Computed values

formula & space group & system & method & mean C–W distance (defect C to 3 W neighbours) [angstrom] & total magnetic moment (spin contribution) [μB] \\
\hline
2H-WS2 & P63/mmc & C on S's site, 2H polytype, at the measured lattice, charge -1, C3v symmetry & r2SCAN meta-GGA & 2.047 & 1 \\